Calculated properties

HSE06-D3(BJ)//r2SCAN+rVV10 predicts that the reaction [C2H3O2]* + Ru(EtCp)2 → EtCp* + [C2H3O2]Ru(EtCp) (Ru(EtCp)2 = bis(ethylcyclopentadienyl)ruthenium) at a full inhibitor layer of acetic acid (bound by AcOH + NH2* → C2H3O2* + NH3; 4.3 per nm²) on amorphous Si₃N₄, surface groups: 4.3 NH₂/nm² + 4.3 NH/nm² (1.16 nm² cell) (remark: not checked against measurements; from a constrained structure, not a true saddle; its edge-sharing tetrahedra may be unusually reactive; one patch of a glass that a learned potential made; the slab has a lower form) has an E_TS relative to the separated reactants of 5.36 eV and a surface reaction barrier starting from the adsorbed state of 6.17 eV.